Computed values

Formula	Space group	Method	Volume [Å³ per atom]
Ag2LaSr	P4/mmm, #123	DFT-r2SCAN	29